Calculated properties

Si2GeSn in R3m, rhombohedral, neutral Ge_Sn, 28-atom cell | revPBE | calculated gap between the highest occupied and lowest unoccupied levels 0.081 eV
Ga3AlP3Sb in P3m1, trigonal | HSEsol | calculated gap between the highest occupied and lowest unoccupied levels 0.167 eV
Al2PAs in R3m, rhombohedral, neutral Al_P (site 2 of 2), 32-atom cell | hybrid DFT (HSE06) | calculated gap between the highest occupied and lowest unoccupied levels 0.000 eV | maximum local spin moment 0.203 μB
MgZnGeO4 in I2_12_12_1, orthorhombic, neutral V_Ge, 28-atom cell | HSE06@PBE | calculated gap between the highest occupied and lowest unoccupied levels 2.362 eV | net spin magnetization integrated over the cell 4 μB | maximum local spin moment 0.480 μB
monoclinic NaOH in P21/m, F substituting for O, under +0.75% of biaxial strain in the (010) plane, 12.5% F | HSE06@PBE | calculated gap between the highest occupied and lowest unoccupied levels 2.669 eV | net spin magnetization integrated over the cell 1 μB | maximum local spin moment 0.172 μB
Pb3SnO4 in P4mm, tetragonal, Cu_Sn, 1 in 4 | LDA+U | calculated gap between the highest occupied and lowest unoccupied levels 0.724 eV
Sn3PbSe4 in Pm-3m, cubic, Ge_Pb, 1 in 4 | DFT-PBEsol | calculated gap between the highest occupied and lowest unoccupied levels 0.000 eV
WMoS4 in P-6m2, Bi substituting for W, 1 in 4 | PBE+D3(BJ) | calculated gap between the highest occupied and lowest unoccupied levels 0.000 eV
BaZrO3 in P6_3/mmc, hexagonal, N_O (6-fold site), 1 in 18 | PBE0+D3(BJ) | calculated gap between the highest occupied and lowest unoccupied levels 1.984 eV | net spin magnetization integrated over the cell 1 μB | maximum local spin moment 0.668 μB
CuCrHfSe4 in P2/m, monoclinic, neutral Cu_Cr, 28-atom cell | DFT-PBEsol | calculated gap between the highest occupied and lowest unoccupied levels 0.000 eV
Rb4AgFeF8 in C2/m, neutral Rb vacancy (site 1 of 2), 28-atom cell | DFT (r2SCAN) (remark: not the ground state) | calculated gap between the highest occupied and lowest unoccupied levels 0.020 eV
In2GaP2As in Imm2, orthorhombic, neutral As_i, 30-atom cell | DFT (LDA) | calculated gap between the highest occupied and lowest unoccupied levels 0.000 eV
Hf2ZrS3Se3 in P3m1 | PBE+D3(BJ) | calculated gap between the highest occupied and lowest unoccupied levels 0.147 eV
InAl4Sb5 in Imm2, orthorhombic, Ge_Al (site 1 of 2), 12.5% Ge | DFT-PBE | calculated gap between the highest occupied and lowest unoccupied levels 0.000 eV
ScInN2 in Pmn2_1, orthorhombic, neutral V_Sc, 32-atom cell | HSEsol | calculated gap between the highest occupied and lowest unoccupied levels 0.745 eV | net spin magnetization integrated over the cell 3 μB | maximum local spin moment 0.702 μB
Ca4In4SbAs3 in R3m, rhombohedral | DFT-PBE | calculated gap between the highest occupied and lowest unoccupied levels 0.000 eV
Sb2OTe2 in C2/m, monoclinic | PBE+D3(BJ) | calculated gap between the highest occupied and lowest unoccupied levels 0.000 eV
Ga3PAsSb in P3m1, Sn substituting for Ga (next to 1 P and 3 Sb), 8.33% Sn | DFT-PBEsol | calculated gap between the highest occupied and lowest unoccupied levels 0.000 eV
hexagonal GeSb4Te7 in P-3m1 | DFT (LDA) | calculated gap between the highest occupied and lowest unoccupied levels 0.000 eV
Al2GaP3 in P3m1, Pb substituting for Al (site 2 of 2), 1 in 8 | DFT-PBEsol | calculated gap between the highest occupied and lowest unoccupied levels 0.000 eV
HfSn3S8 in P1, triclinic | PBE+D3(BJ) | calculated gap between the highest occupied and lowest unoccupied levels 0.198 eV | calculated largest eigenvalue gap in the neighborhood of the Fermi level 0.210 eV
Ga2AlAs2Sb in P3m1, trigonal | DFT-PBEsol | calculated gap between the highest occupied and lowest unoccupied levels 0.000 eV
InGa3As4 in Amm2, neutral In vacancy, 32-atom cell | PBE+D3(BJ) | calculated gap between the highest occupied and lowest unoccupied levels 0.000 eV
Hf5S2Se8 in P3m1, trigonal, Sb_Se (site 2 of 8), 12.5% Sb | PBE+D3(BJ) | calculated gap between the highest occupied and lowest unoccupied levels 0.000 eV